compound  symmetry  case  method  mean distance from F to 3 Ga neighbours (for the defect's F) [Å]  net spin moment [μB]
wurtzite GaN  P63mc  F on N's site next to Mn on Ga's site, charge +1, Cs symmetry  r²SCAN  2.149  5